Calculated properties

- interstitial H in non-crystalline InGaZnO4, site-averaged: HISS + transition-state theory with r²SCAN prefactors (remark: a learned potential made the glass; not checked against measurements; in r2SCAN it would probably ionise first at some sites) log10 of the lowest-barrier hop's rate per second (charge -1, H moves among the metals, at 100 °C) 1.7, log10 of the lowest-barrier hop's rate per second (charge -1, H moves among the metals, at 250 °C) 5.0, log10 of the lowest-barrier hop's rate per second (charge -1, H moves among the metals, at 400 °C) 6.8
- an O vacancy holding two H in amorphous Ga-Zn oxide (Ga:Zn = 2:1), mean over sites: DD-PBE0 + transition-state theory with r²SCAN prefactors (remark: a learned potential made the glass; not checked against measurements) log10 of the lowest-barrier hop's rate per second (charge 0, H moves among the metals, at 100 °C) 1.8, log10 of the lowest-barrier hop's rate per second (charge 0, H moves among the metals, at 250 °C) 5.1, log10 of the lowest-barrier hop's rate per second (charge 0, H moves among the metals, at 400 °C) 6.9
- hydrogen interstitial (H_i) in a-In-Ga-Zn-O with In:Ga:Zn = 3:1:1, site-averaged: HSE06 (relaxed in HSE06) + transition-state theory with r²SCAN prefactors (remark: a learned potential made the glass; not checked against measurements) log10 of the lowest-barrier hop's rate per second (charge +1, the proton moves to another O, at 100 °C) 5.7, log10 of the lowest-barrier hop's rate per second (charge +1, the proton moves to another O, at 250 °C) 7.8, log10 of the lowest-barrier hop's rate per second (charge +1, the proton moves to another O, at 400 °C) 8.9
- one H substituting for O in amorphous In-Ga-Zn oxide (In:Ga:Zn = 2:3:1), site-averaged: HISS + transition-state theory with r²SCAN prefactors (remark: a learned potential made the glass; not checked against measurements; in r2SCAN it would probably ionise first at some sites) log10 of the lowest-barrier hop's rate per second (charge +1, H moves among the metals, at 100 °C) -5.0, log10 of the lowest-barrier hop's rate per second (charge +1, H moves among the metals, at 250 °C) 0.1, log10 of the lowest-barrier hop's rate per second (charge +1, H moves among the metals, at 400 °C) 3.0
- single H trapped at an O vacancy in amorphous In–Ga–O with an In:Ga cation ratio of 3:1, site-averaged: r²SCAN + transition-state theory (remark: a learned potential made the glass; not checked against measurements; in r2SCAN it would probably ionise first at some sites) log10 of the lowest-barrier hop's rate per second (charge +1, H moves among the metals, at 100 °C) -9.0, log10 of the lowest-barrier hop's rate per second (charge +1, H moves among the metals, at 250 °C) -2.7, log10 of the lowest-barrier hop's rate per second (charge +1, H moves among the metals, at 400 °C) 0.8
- vacant O site in amorphous In–Zn oxide (In:Zn = 1:2), site-averaged: HSE06 + transition-state theory with r²SCAN prefactors (remark: a learned potential made the glass; not checked against measurements) log10 of the lowest-barrier hop's rate per second (charge +2, the vacancy moves, at 100 °C) 6.7, log10 of the lowest-barrier hop's rate per second (charge +2, the vacancy moves, at 250 °C) 8.6, log10 of the lowest-barrier hop's rate per second (charge +2, the vacancy moves, at 400 °C) 9.6
- O vacancy that has trapped two H in amorphous In–Zn oxide of composition In:Zn = 1:3, site-averaged: HSE06 (relaxed in HSE06) + transition-state theory with r²SCAN prefactors (remark: a learned potential made the glass; not checked against measurements; in r2SCAN it would probably ionise first at some sites; a larger cell would probably lower r2SCAN's barrier at some sites) log10 of the lowest-barrier hop's rate per second (charge 0, from two H on metals to one H on metal and a hydroxyl, at 100 °C) -2.9, log10 of the lowest-barrier hop's rate per second (charge 0, from two H on metals to one H on metal and a hydroxyl, at 250 °C) 1.6, log10 of the lowest-barrier hop's rate per second (charge 0, from two H on metals to one H on metal and a hydroxyl, at 400 °C) 4.2
- an interstitial H2 molecule in amorphous In-Ga-Zn oxide (In:Ga:Zn = 1:3:6), mean over sites beside voids: HSE06 + transition-state theory with r²SCAN prefactors (remark: a learned potential made the glass; not checked against measurements) log10 of the lowest-barrier hop's rate per second (charge 0, H2 moves to another place, at 100 °C) -1.2, log10 of the lowest-barrier hop's rate per second (charge 0, H2 moves to another place, at 250 °C) 2.6, log10 of the lowest-barrier hop's rate per second (charge 0, H2 moves to another place, at 400 °C) 4.7
- O vacancy that has trapped two H in amorphous In–Ga oxide of composition In:Ga = 1:2, site-averaged: HSE06 + transition-state theory with r²SCAN prefactors (remark: a learned potential made the glass; not checked against measurements; a larger cell would probably lower r2SCAN's barrier at some sites) log10 of the lowest-barrier hop's rate per second (charge 0, from two H on metals to H2, at 100 °C) -10.8, log10 of the lowest-barrier hop's rate per second (charge 0, from two H on metals to H2, at 250 °C) -3.6, log10 of the lowest-barrier hop's rate per second (charge 0, from two H on metals to H2, at 400 °C) 0.4
- single H trapped at an O vacancy in amorphous Ga–Zn–O with an Ga:Zn cation ratio of 5:1, site-averaged: HSE06 + transition-state theory with r²SCAN prefactors (remark: a learned potential made the glass; not checked against measurements) log10 of the lowest-barrier hop's rate per second (charge +1, H moves among the metals, at 100 °C) -6.9, log10 of the lowest-barrier hop's rate per second (charge +1, H moves among the metals, at 250 °C) -1.2, log10 of the lowest-barrier hop's rate per second (charge +1, H moves among the metals, at 400 °C) 2.0
- O vacancy that has trapped two H in amorphous Ga–Zn oxide of composition Ga:Zn = 1:1, site-averaged: HSE06 + transition-state theory with r²SCAN prefactors (remark: a learned potential made the glass; not checked against measurements) log10 of the lowest-barrier hop's rate per second (charge 0, from two H on metals to H2, at 100 °C) -5.0, log10 of the lowest-barrier hop's rate per second (charge 0, from two H on metals to H2, at 250 °C) 0.3, log10 of the lowest-barrier hop's rate per second (charge 0, from two H on metals to H2, at 400 °C) 3.3
- V_O in a-In-Ga-Zn-O (In:Ga:Zn = 2:1:2), site-averaged: HSE06 + transition-state theory with r²SCAN prefactors (remark: a learned potential made the glass; not checked against measurements) log10 of the lowest-barrier hop's rate per second (charge +2, the vacancy moves, at 100 °C) 4.7, log10 of the lowest-barrier hop's rate per second (charge +2, the vacancy moves, at 250 °C) 7.1, log10 of the lowest-barrier hop's rate per second (charge +2, the vacancy moves, at 400 °C) 8.5